Computed values

Calculations on UNi2Al3 (space group P6/mmm) with DFT-LDA (remark: not the ground state) yield an E_f of -0.36 eV per atom.
With r²SCAN, we obtain for Sr4TaNbO9 (space group P3c1) a density ρ of 5.545 g/cm³, a mean distance to the closest neighbouring atom of 2.100 Å, a unit-cell edge length a of 5.916 Å, a lattice parameter c of 15.18 Å and an average Sr-site bond length (6 nearest neighbors) of 2.523 Å.
Calculations on Pd2PtCo5 (space group Cmmm) with PET-OMat-S (machine-learned potential) (remark: without LO-TO splitting) yield a highest Γ-point phonon frequency of 239 cm^-1.
Calculations on Hf6AlGaP (space group P-6) with GGA-PBEsol yield a density of electronic states g(E) within roughly 0.2 eV on either side of the Fermi level of 0.734 states/eV per atom.
Experiment gives unstrained CuGaS2 (chalcopyrite, I-42d) a band gap of 2.43 eV (300 K). With DFT-LDA, we obtain for chalcopyrite CuGaS2 (-0.75% uniaxial strain along [100]) a calculated energy band gap of 1.04 eV.
With mBEEF, we obtain for PtPd3P (space group C2/m) (+1% biaxial strain in the (001) plane) a density of electronic states g(E) within roughly 0.2 eV on either side of the Fermi level of 0.408 states/eV per atom, an E_strain of 3.465 meV atom⁻¹ and an average in-plane stress (tensile positive) of 3.401 GPa.
Calculations on In2Ga3P4As (space group Cm) (at 4 GPa) with GGA-PBEsol yield a V/N of 21.5 Å³/atom.
With DFT-LDA, we obtain for Ge3Si (space group P2_1/m) (+2% biaxial strain in the (001) plane, other dimensions held) a minimum optical phonon frequency ω_min at the Γ point (imaginary modes negative) of 61.42 cm^-1.
Calculations on L12 YPt3 (space group Pm-3m) with GGA-PBEsol (remark: doubtful) yield an average vF of 4.031 10⁵ m/s.
Calculations on CaCoPtSi2 (space group I-4m2) with SevenNet-0 (machine-learned potential) yield a minimum optical phonon frequency ω_min at the Γ point (imaginary modes negative) of 103.9 cm^-1.
Calculations on HfPdCo (space group I4mm) with GGA-PBEsol yield an elastic modulus C12 of 167.6 GPa, an elastic modulus C13 of 138.9 GPa, an elastic modulus C33 of 253.7 GPa, an elastic modulus C44 of 58.79 GPa, a largest atomic spin magnetic moment of 0.988 μ_B and a Poisson's ratio (Voigt–Reuss–Hill average) of 0.374.
With PET-OMAD-S+D3(BJ) (machine-learned potential), we obtain for Al2Se3 (space group Pna21) (+1.6% uniaxial strain along [100], other dimensions held) an E_strain of 1.990 meV atom⁻¹ and an axial stress under uniaxial loading (tensile positive) of 1.876 GPa.
Calculations on Ba3Bi2C7 (space group I4/mmm) with mBEEF (remark: doubtful: it includes the strain energy of another functional's geometry) yield an E_f of 2.02 eV per atom.
As measured, unstrained BN (phase not stated) has a density of 2.27 g/cm³ (theoretical density). As measured, unstrained BN (α, hexagonal, P-6m2) has a = 2.504, c = 6.661 Å. With r2SCAN+rVV10, we obtain for BN (space group P-6m2) (+2% uniaxial strain along [1-100]) a unit-cell edge length a of 2.537 Å, a lattice parameter c of 6.453 Å, a density ρ of 2.319 g/cm³, a mean distance to the closest neighbouring atom of 1.450 Å, a minimum distance from N to its nearest neighbors of 1.450 Å and a first-shell N bond distance (max.) of 1.467 Å.
With r²SCAN, we obtain for Mg4SSeTe2 (space group C2/m) a V/N of 22.5 Å³/atom.
Calculations on IrPtAg3Al5 (space group P4mm) (on the lattice of IrPtNi3Al5) with r²SCAN yield a density of electronic states g(E) within roughly 0.2 eV on either side of the Fermi level of 0.281 states/eV per atom.